DFT results

We ran LAK + Boltzmann transport with a constant mean free path on Li in Im-3m (r2SCAN structure) (remark: not checked against measurements) and found that its [ρ(B) − ρ(0)]/ρ(0) (orbital, B ⊥ J, mean of three axes, Bλ = 100 T nm) is 0.002 %, its [ρ(B) − ρ(0)]/ρ(0) (orbital, B ⊥ J, mean of three axes, Bλ = 1000 T nm) is 0.11 %, its three-axis-averaged longitudinal orbital magnetoresistance at Bλ = 100 T·nm is 0.001 % and its three-axis-averaged longitudinal orbital magnetoresistance at Bλ = 1000 T·nm is 0.094 %.
We ran HSE06 + Boltzmann transport with a constant mean free path on Zr$_5$CSb$_3$ in #193 (structure optimized with r2SCAN) (remark: not checked against measurements) and found that its [ρ(B) − ρ(0)]/ρ(0) (orbital, B ⊥ J, mean of three axes, Bλ = 100 T nm) is 4.6 %, its [ρ(B) − ρ(0)]/ρ(0) (orbital, B ⊥ J, mean of three axes, Bλ = 1000 T nm) is 100 %, its three-axis-averaged longitudinal orbital magnetoresistance at Bλ = 100 T·nm is 2.7 % and its three-axis-averaged longitudinal orbital magnetoresistance at Bλ = 1000 T·nm is 42 %.
We ran r²SCAN + Boltzmann transport with a constant mean free path on TiP-type HfP (structure optimized with r2SCAN) (remark: not checked against measurements) and found that its [ρ(B) − ρ(0)]/ρ(0) (orbital, B ⊥ J, mean of three axes, Bλ = 100 T nm) is 4.1 %, its [ρ(B) − ρ(0)]/ρ(0) (orbital, B ⊥ J, mean of three axes, Bλ = 1000 T nm) is 100 %, its three-axis-averaged longitudinal orbital magnetoresistance at Bλ = 100 T·nm is 2.3 % and its three-axis-averaged longitudinal orbital magnetoresistance at Bλ = 1000 T·nm is 37 %.
When Cs$_3$Cu$_8$Se$_6$ (cesium copper selenide) in #12 (structure optimized with r2SCAN, axes chosen so that a > c > b) is calculated with HSE06 + Boltzmann transport with a constant mean free path (remark: not checked against measurements), the [ρ(B) − ρ(0)]/ρ(0) (orbital, B ⊥ J, mean of three axes, Bλ = 100 T nm) is 2.8 %, the [ρ(B) − ρ(0)]/ρ(0) (orbital, B ⊥ J, mean of three axes, Bλ = 1000 T nm) is 65 %, the three-axis-averaged longitudinal orbital magnetoresistance at Bλ = 100 T·nm is 2.5 % and the three-axis-averaged longitudinal orbital magnetoresistance at Bλ = 1000 T·nm is 48 %.
When SrCd$_2$Ge$_2$ (strontium cadmium germanide) in #139 (structure optimized with r2SCAN) is calculated with r²SCAN + Boltzmann transport with a constant mean free path (remark: not checked against measurements), the [ρ(B) − ρ(0)]/ρ(0) (orbital, B ⊥ J, mean of three axes, Bλ = 100 T nm) is 2.8 %, the [ρ(B) − ρ(0)]/ρ(0) (orbital, B ⊥ J, mean of three axes, Bλ = 1000 T nm) is 69 %, the three-axis-averaged longitudinal orbital magnetoresistance at Bλ = 100 T·nm is 1.5 % and the three-axis-averaged longitudinal orbital magnetoresistance at Bλ = 1000 T·nm is 16 %.
We ran r²SCAN + spin-orbit coupling + Boltzmann transport with a constant mean free path on Ca$_4$Rh$_3$H$_{12}$ (calcium rhodium hydride) in #229 (structure optimized with r2SCAN) (remark: not checked against measurements) and found that its [ρ(B) − ρ(0)]/ρ(0) (orbital, B ⊥ J, mean of three axes, Bλ = 100 T nm) is 1.4 %, its [ρ(B) − ρ(0)]/ρ(0) (orbital, B ⊥ J, mean of three axes, Bλ = 1000 T nm) is 30 %, its three-axis-averaged longitudinal orbital magnetoresistance at Bλ = 100 T·nm is 0.13 % and its three-axis-averaged longitudinal orbital magnetoresistance at Bλ = 1000 T·nm is 0.98 %.
When LuCoGa$_5$ intermetallic in #123 (structure optimized with r2SCAN) is calculated with r²SCAN + Boltzmann transport with a constant mean free path (remark: not checked against measurements), the [ρ(B) − ρ(0)]/ρ(0) (orbital, B ⊥ J, mean of three axes, Bλ = 100 T nm) is 1.6 %, the [ρ(B) − ρ(0)]/ρ(0) (orbital, B ⊥ J, mean of three axes, Bλ = 1000 T nm) is 41 %, the three-axis-averaged longitudinal orbital magnetoresistance at Bλ = 100 T·nm is 0.41 % and the three-axis-averaged longitudinal orbital magnetoresistance at Bλ = 1000 T·nm is 9.2 %.
We ran r²SCAN + spin-orbit coupling + Boltzmann transport with a constant mean free path on D022 Al$_3$Ta in #139 (structure optimized with r2SCAN) (remark: not checked against measurements) and found that its [ρ(B) − ρ(0)]/ρ(0) (orbital, B ⊥ J, mean of three axes, Bλ = 100 T nm) is 2.6 %, its [ρ(B) − ρ(0)]/ρ(0) (orbital, B ⊥ J, mean of three axes, Bλ = 1000 T nm) is 110 %, its three-axis-averaged longitudinal orbital magnetoresistance at Bλ = 100 T·nm is 0.54 % and its three-axis-averaged longitudinal orbital magnetoresistance at Bλ = 1000 T·nm is 8.3 %.
When antiperovskite Ni$_3$InN (structure optimized with r2SCAN) is calculated with LAK + Boltzmann transport with a constant mean free path (remark: not checked against measurements), the [ρ(B) − ρ(0)]/ρ(0) (orbital, B ⊥ J, mean of three axes, Bλ = 100 T nm) is 0.90 %, the [ρ(B) − ρ(0)]/ρ(0) (orbital, B ⊥ J, mean of three axes, Bλ = 1000 T nm) is 55 %, the three-axis-averaged longitudinal orbital magnetoresistance at Bλ = 100 T·nm is 0.38 % and the three-axis-averaged longitudinal orbital magnetoresistance at Bλ = 1000 T·nm is 6.2 %.
When B1 YSe (structure optimized with r2SCAN) is calculated with HSE06 + Boltzmann transport with a constant mean free path (remark: not checked against measurements; the lattice has imaginary phonons at 295 K in one or more functionals), the [ρ(B) − ρ(0)]/ρ(0) (orbital, B ⊥ J, mean of three axes, Bλ = 100 T nm) is 0.65 %, the [ρ(B) − ρ(0)]/ρ(0) (orbital, B ⊥ J, mean of three axes, Bλ = 1000 T nm) is 12 %, the three-axis-averaged longitudinal orbital magnetoresistance at Bλ = 100 T·nm is 0.30 % and the three-axis-averaged longitudinal orbital magnetoresistance at Bλ = 1000 T·nm is 2.4 %.
We ran r²SCAN + spin-orbit coupling + Boltzmann transport with a constant mean free path on Bi$_5$Cu$_4$S$_{10}$ (bismuth copper sulfide) in #12 (structure optimized with r2SCAN, axes chosen so that a > c > b) (remark: not checked against measurements) and found that its [ρ(B) − ρ(0)]/ρ(0) (orbital, B ⊥ J, mean of three axes, Bλ = 100 T nm) is 2.8 %, its [ρ(B) − ρ(0)]/ρ(0) (orbital, B ⊥ J, mean of three axes, Bλ = 1000 T nm) is 86 %, its three-axis-averaged longitudinal orbital magnetoresistance at Bλ = 100 T·nm is 1.6 % and its three-axis-averaged longitudinal orbital magnetoresistance at Bλ = 1000 T·nm is 32 %.
We ran HSE06 + Boltzmann transport with a constant mean free path on Y$_5$Ir$_3$ intermetallic in #193 (structure optimized with r2SCAN) (remark: not checked against measurements; the structure isn't fully relaxed) and found that its [ρ(B) − ρ(0)]/ρ(0) (orbital, B ⊥ J, mean of three axes, Bλ = 100 T nm) is 3.7 %, its [ρ(B) − ρ(0)]/ρ(0) (orbital, B ⊥ J, mean of three axes, Bλ = 1000 T nm) is 83 %, its three-axis-averaged longitudinal orbital magnetoresistance at Bλ = 100 T·nm is 2.0 % and its three-axis-averaged longitudinal orbital magnetoresistance at Bλ = 1000 T·nm is 25 %.
We ran r²SCAN + Boltzmann transport with a constant mean free path on MgZn2-type KAu$_2$ (structure optimized with r2SCAN) (remark: not checked against measurements) and found that its [ρ(B) − ρ(0)]/ρ(0) (orbital, B ⊥ J, mean of three axes, Bλ = 100 T nm) is 0.80 %, its [ρ(B) − ρ(0)]/ρ(0) (orbital, B ⊥ J, mean of three axes, Bλ = 1000 T nm) is 30 %, its three-axis-averaged longitudinal orbital magnetoresistance at Bλ = 100 T·nm is 0.23 % and its three-axis-averaged longitudinal orbital magnetoresistance at Bλ = 1000 T·nm is 7.3 %.
We ran r²SCAN + spin-orbit coupling + Boltzmann transport with a constant mean free path on Y$_3$Ru intermetallic in #62 (relaxed using the r2SCAN functional, c the shortest axis and b the longest) (remark: not checked against measurements) and found that its [ρ(B) − ρ(0)]/ρ(0) (orbital, B ⊥ J, mean of three axes, Bλ = 100 T nm) is 5.3 %, its [ρ(B) − ρ(0)]/ρ(0) (orbital, B ⊥ J, mean of three axes, Bλ = 1000 T nm) is 110 %, its three-axis-averaged longitudinal orbital magnetoresistance at Bλ = 100 T·nm is 2.5 % and its three-axis-averaged longitudinal orbital magnetoresistance at Bλ = 1000 T·nm is 38 %.
When Bi2PdO4 in I4cm (r2SCAN structure) is calculated with PBEsol + Boltzmann transport with a constant mean free path (remark: not checked against measurements; it has a gap, or nearly one, in some functional, so may be no metal), the [ρ(B) − ρ(0)]/ρ(0) (orbital, B ⊥ J, mean of three axes, Bλ = 100 T nm) is 1.1 %, the [ρ(B) − ρ(0)]/ρ(0) (orbital, B ⊥ J, mean of three axes, Bλ = 1000 T nm) is 41 %, the three-axis-averaged longitudinal orbital magnetoresistance at Bλ = 100 T·nm is 0.45 % and the three-axis-averaged longitudinal orbital magnetoresistance at Bλ = 1000 T·nm is 5.7 %.
When ReCoB in Pnma (r2SCAN structure, axes b < a < c) is calculated with r²SCAN + spin-orbit coupling + Boltzmann transport with a constant mean free path (remark: not checked against measurements), the [ρ(B) − ρ(0)]/ρ(0) (orbital, B ⊥ J, mean of three axes, Bλ = 100 T nm) is 2.0 %, the [ρ(B) − ρ(0)]/ρ(0) (orbital, B ⊥ J, mean of three axes, Bλ = 1000 T nm) is 51 %, the three-axis-averaged longitudinal orbital magnetoresistance at Bλ = 100 T·nm is 0.50 % and the three-axis-averaged longitudinal orbital magnetoresistance at Bλ = 1000 T·nm is 8.8 %.